First-principles data

## α-cristobalite SiO2(101) with 4.9 single silanols per nm², band of the rock of CH3 bonded to C (mixed with the rock of CH2 bonded to C and N; the 4th highest in wavenumber of 7 such; 3 modes per cell) at the reacting site after the step O-H* + Hf(NEt2)4 → O-Hf(NEt2)3* + HNEt2, 1.6 nm² cell
r2SCAN+rVV10 results
remark: not checked against measurements; the product may have lower forms
I_IR per cell (E ⊥ surface): 1.3 km/mol